Calculated properties

We ran PET-MAD-S 1.6 (machine-learned potential) on IrNTe (P2_1/c) and found that its energy of formation is 0.33 eV/atom. When Ge3Si4C5 (P3m1) is calculated with MACE-MPA-0 (machine-learned potential), the energy of formation is 0.59 eV/atom. We ran PET-MAD-S 1.6 (machine-learned potential) on PbSi7C3Ge5 (R3m) and found that its energy of formation is 0.38 eV/atom. When Te3Bi4 (R-3m) is calculated with BEEF-vdW (remark: doubtful: it includes the strain energy of another functional's geometry), the energy of formation is -0.15 eV/atom. We ran GGA-PBEsol on As4Te3 (R-3m) and found that its energy of formation is 0.01 eV/atom. We ran SevenNet-0 (machine-learned potential) on AlNbF8 (Amm2) and found that its energy of formation is -3.07 eV/atom. When Zr2NiAu (Pmc21) is calculated with PET-OMat-S (machine-learned potential), the energy of formation is -0.49 eV/atom. We ran vdW-DF2 on Mg2CdZnSe4 (I-42m) and found that its energy of formation is -1.06 eV/atom.